DFT results

NiIn2 in I4/mcm, no. 140 by PET-OMat-S (machine-learned potential) -> Hill shear modulus 21.19 GPa, Hill Young's modulus E_H 56.56 GPa, single-crystal elastic constant C11 105.3 GPa, single-crystal elastic constant C12 61.22 GPa, single-crystal elastic constant C13 43.49 GPa, single-crystal elastic constant C33 54.11 GPa
FePb3SeTe3 in R3m, no. 160 by SevenNet-l3i5 (machine-learned potential) (remark: not the ground state) -> Hill shear modulus 22.34 GPa, Hill Young's modulus E_H 55.55 GPa, single-crystal elastic constant C11 60.72 GPa, single-crystal elastic constant C12 12.39 GPa, single-crystal elastic constant C13 30.44 GPa, single-crystal elastic constant C33 61.15 GPa
Al3PAs2 in Cmc21, no. 36 by PET-OMat-S (machine-learned potential) -> Hill shear modulus 42.16 GPa, Hill Young's modulus E_H 105.7 GPa, Hill-averaged Poisson ratio 0.253, Vickers hardness H_V from an empirical formula 6.366 GPa, longitudinal sound velocity v_l (polycrystalline) 6.307 km s⁻¹, S-wave velocity of the polycrystalline material 3.625 km s⁻¹
Rb2CaSnO4 in P2/m, no. 10 by MACE-MPA-0+D3(BJ) (machine-learned potential) -> Hill shear modulus 46.01 GPa, Hill Young's modulus E_H 115.3 GPa, ω_max(Γ) of the simulation cell 506.1 cm^-1, Hill-averaged Poisson ratio 0.253, longitudinal sound velocity v_l (polycrystalline) 5.242 km s⁻¹, S-wave velocity of the polycrystalline material 3.014 km s⁻¹
Na2ZnGeSe4 in Pc, no. 7 by PET-MAD-S 1.6 (machine-learned potential) -> Hill shear modulus 8.74 GPa, Hill Young's modulus E_H 22.89 GPa, ω_max(Γ) of the simulation cell 287.4 cm^-1, Hill-averaged Poisson ratio 0.309, longitudinal sound velocity v_l (polycrystalline) 2.839 km s⁻¹, S-wave velocity of the polycrystalline material 1.492 km s⁻¹
SrMgCdH6 in P312, no. 149 by PET-OMat-S+D3(BJ) (machine-learned potential) -> Hill shear modulus 17.47 GPa, Hill Young's modulus E_H 45.51 GPa, ω_max(Γ) of the simulation cell 1311 cm^-1, Hill-averaged Poisson ratio 0.302, longitudinal sound velocity v_l (polycrystalline) 4.377 km s⁻¹, S-wave velocity of the polycrystalline material 2.330 km s⁻¹
In3Al2P5 in R3m by PET-OMat-S (machine-learned potential) -> Hill shear modulus 36.33 GPa, Hill Young's modulus E_H 92.27 GPa, single-crystal elastic constant C11 120.4 GPa, single-crystal elastic constant C12 42.48 GPa, single-crystal elastic constant C13 35.24 GPa, single-crystal elastic constant C33 134.9 GPa
MnAg2AuS4 in I-42m by MACE-MPA-0 (machine-learned potential) (remark: doubtful: it relaxed to a cell whose proportions differ from the given one's by over 8%) -> Hill shear modulus 10.92 GPa, Hill Young's modulus E_H 30.88 GPa, single-crystal elastic constant C11 67.21 GPa, single-crystal elastic constant C12 55.46 GPa, single-crystal elastic constant C13 54.54 GPa, single-crystal elastic constant C33 70.84 GPa
Ba3Hf2TiO9 in P-3m1, no. 164 by DFT-PBEsol -> Hill shear modulus 107.3 GPa, Hill Young's modulus E_H 266.5 GPa, single-crystal elastic constant C11 312.7 GPa, single-crystal elastic constant C12 99.95 GPa, single-crystal elastic constant C13 104.5 GPa
WPt2Ni in I4/mmm, no. 139 by SevenNet-l3i5 (machine-learned potential) -> Hill shear modulus 87.14 GPa, Hill Young's modulus E_H 235.9 GPa, single-crystal elastic constant C11 322.6 GPa, single-crystal elastic constant C12 242.4 GPa, single-crystal elastic constant C13 221.7 GPa, single-crystal elastic constant C33 405.5 GPa
Ag2Cu3Ge in R-3m, no. 166 by PET-OMat-S (machine-learned potential) -> Hill shear modulus 37.44 GPa, Hill Young's modulus E_H 100.4 GPa, single-crystal elastic constant C11 148.9 GPa, single-crystal elastic constant C12 81.31 GPa, single-crystal elastic constant C13 75.86 GPa, single-crystal elastic constant C33 188.9 GPa
Cu2InGaTe4 in I-42m, no. 121 by PET-MAD-S 1.6 (machine-learned potential) -> Hill shear modulus 21.26 GPa, Hill Young's modulus E_H 55.80 GPa, single-crystal elastic constant C11 66.12 GPa, single-crystal elastic constant C12 42.16 GPa, single-crystal elastic constant C13 40.82 GPa, single-crystal elastic constant C33 66.23 GPa
Ti4Zn in I4/mmm, no. 139 by SevenNet-l3i5 (machine-learned potential) -> Hill shear modulus 14.99 GPa, Hill Young's modulus E_H 43.09 GPa, single-crystal elastic constant C11 127.8 GPa, single-crystal elastic constant C12 102.0 GPa, single-crystal elastic constant C13 114.9 GPa, single-crystal elastic constant C33 128.6 GPa
RbYSTe in R3m, no. 160 by PET-MAD-S 1.6 (machine-learned potential) -> Hill shear modulus 24.84 GPa, Hill Young's modulus E_H 61.59 GPa, single-crystal elastic constant C11 74.18 GPa, single-crystal elastic constant C12 19.12 GPa, single-crystal elastic constant C13 23.32 GPa, single-crystal elastic constant C33 75.13 GPa
Cu3TaS3Te in R3m by PET-MAD-S 1.6 (machine-learned potential) -> Hill shear modulus 24.51 GPa, Hill Young's modulus E_H 61.08 GPa, single-crystal elastic constant C11 67.03 GPa, single-crystal elastic constant C12 20.39 GPa, single-crystal elastic constant C13 29.51 GPa, single-crystal elastic constant C33 69.05 GPa
RuCuNiAl3 in P3m1, no. 156 by PET-OMat-S (machine-learned potential) -> Hill shear modulus 31.46 GPa, Hill Young's modulus E_H 88.40 GPa, single-crystal elastic constant C11 269.4 GPa, single-crystal elastic constant C12 113.0 GPa, single-crystal elastic constant C13 86.15 GPa, single-crystal elastic constant C33 285.7 GPa